Crystal, Symmetry, Case, Method, Remark, Result
orthorhombic CuYBaTe₂S, #63, -, r2SCAN + SOC, "The undoped crystal's own electrons and holes change the coefficient by 10 μV/K or more up to 10¹⁹ per cm³ at 900 K, and the second set's often at heavier doping and lower temperature too. Those values hang on the gap, and on giving electrons and holes the same relaxation time. r2SCAN usually makes a gap too narrow. HSE06 gives these bands a gap of 1.06 eV", "undoped conductivity over relaxation time (a, 300 K) 3.4e-06 ×10¹⁸ per Ω m s; undoped conductivity over relaxation time (b, 300 K) 1.6e-06 ×10¹⁸ per Ω m s"
Pb2Cu2Br7, C2/m, -, r2SCAN+rVV10 shifted to the HSE06 gap, -, refractive index at 589 nm 1.43
wurtzite BeO, #186, "vacancy-mediated carbon diffusion on the oxygen sublattice, q=-2", DFT (r2SCAN), only the highest hops were relaxed with spin polarisation, migration barrier (at least along [1 0 0]) 5.29 eV
θ-Al2O3, C2/m, vacancy of O next to a vacancy of O, hybrid DFT (HSE06), v_O–v_O(+4) is lower with its parts further apart; v_O–v_O(+4) may not be converged, transition level above valence band (+4/+2) 2.49 eV; transition level below conduction band (+4/+2) 4.09 eV
tetragonal intermetallic Mg₅Ir₂AgIn₂, #127, recoil-free γ-ray resonance absorption by iridium-193, DFT (r2SCAN), -, quadrupole splitting (Ir) 0.76 mm/s; field gradient Vzz (Ir) 4.83 ×10²¹ V/m²; field gradient's asymmetry (Ir) 0.30
Zr2OsPtBi2, I-42d, 189Os Mössbauer spectrum, DFT (r2SCAN), -, isomer shift against a source of ¹⁸⁹Ir (Os) 0.15 mm/s; quadrupole coupling (Os) 0.67 mm/s; field gradient Vzz (Os) 0.95 ×10²¹ V/m²; field gradient's asymmetry (Os) 0.00
tetragonal Ga₂CuAsTe₂, #119, gallium on the copper site, hybrid DFT (HSE06), further charges may be stable, transition level above valence band (+2/0) 0.67 eV; transition level below conduction band (+2/0) 0.27 eV
Rb2P3, Fmmm, electrons, HSE06 + SOC, -, Seebeck coefficient at 600 K (doping 1e+18 per cm³) -596 μV/K; Seebeck coefficient at 600 K (doping 1e+19 per cm³) -401 μV/K; Seebeck coefficient at 600 K (doping 1e+20 per cm³) -224 μV/K; Seebeck coefficient at 600 K (doping 1e+21 per cm³) -100 μV/K
cubic rubidium manganese hydride Rb₃MnH₆, #225, -, DFT (r2SCAN), -, formation energy -0.21 eV/atom
rhombohedral intermetallic Pt₃Cd₂Ga, #166, -, DFT (r2SCAN), -, field gradient Vzz (Pt) -28.6 ×10²¹ V/m²; field gradient's asymmetry (Pt) 0.74
Fe2Rh4GaAl, P4/mmm, -, DFT (r2SCAN), -, lowest plasmon 17.67 eV; width of hyperbolic range 0.00 eV
ScCr2HfS6, R3, -, DFT (r2SCAN), -, shear modulus 18.3 GPa; Young's modulus 51.4 GPa; universal anisotropy index 4.2